Computed values

DFT (r2SCAN) predicts that Sr2PdAu3Zn4 [P-4m2] has a ρλ along the worst axis of 28.8 ×10⁻¹⁶ Ω m².
DFT (r2SCAN) predicts that Y2CO [C2/c] has a ρλ along the worst axis of 332 ×10⁻¹⁶ Ω m².
DFT (r2SCAN) predicts that AgAu4Sn [C2/m] has a ρλ along the worst axis of 11.9 ×10⁻¹⁶ Ω m².
DFT (r2SCAN) gives MgRh6B5 [C2/m] a ρλ along the worst axis of 33.9 ×10⁻¹⁶ Ω m².
DFT (r2SCAN) gives CrMn6Co5 [Cmmm] a ρλ along the worst axis of 18.8 ×10⁻¹⁶ Ω m² and a degree of spin polarization of the current of 43 %.
DFT (r2SCAN) predicts that Mg2InSn3 [P4/mmm] has a ρλ along the worst axis of 14.0 ×10⁻¹⁶ Ω m².
DFT (r2SCAN) gives Ca4Au5Si3 [Cm] a ρλ along the worst axis of 78.9 ×10⁻¹⁶ Ω m².
DFT (r2SCAN) gives CaMg5Au6 [P2/m] a ρλ along the worst axis of 11.9 ×10⁻¹⁶ Ω m².